Calculated properties

* Na₂SrOsO₆ in #225: DFT-PBEsol average volume per atom 15 Å^3/atom
* Cs₂BiOF₅ in #107: MS-PBEl average volume per atom 26 Å^3/atom
* CaNbNO₂ in #108: SevenNet-0 (machine-learned potential) average volume per atom 13 Å^3/atom
* CuPd2Sn in Fm-3m: r2SCAN-L average volume per atom 16 Å^3/atom
* Ti₅Nb in #189: DFT-r2SCAN average volume per atom 18 Å^3/atom
* BaScAs in #129: MACE-MPA-0 (machine-learned potential) average volume per atom 34 Å^3/atom
* PbZn₃TeS₃ in #6: BEEF-vdW average volume per atom 26 Å^3/atom
* SrRu₂GeAs in #107: DFT-PBEsol average volume per atom 19 Å^3/atom
* Al₂AsSb in #115: DFT-PBEsol (remark: doubtful) average volume per atom 26 Å^3/atom
* Cd₅MgS₄Se₂ in #25: PET-OMAD-S (machine-learned potential) average volume per atom 25 Å^3/atom
* AgCd₂InS₄ in #121, at a pressure of 3 GPa: DFT-HSE06 average volume per atom 24 Å^3/atom
* Ni₃In₂Te₂ in #166: DFT-PBEsol average volume per atom 18 Å^3/atom
* calcium hafnium oxide in #63: DFT-HSE06 average volume per atom 12 Å^3/atom
* Nb₃AlC₂ in #194: r2SCAN+SOC average volume per atom 13 Å^3/atom
* ZrGe3S2Se6 in Pm: r2SCAN+D3(BJ) average volume per atom 23 Å^3/atom
* TaNi5 in P-62m, -4.5% uniaxial strain along [0001]: DFT-r2SCAN average volume per atom 11 Å^3/atom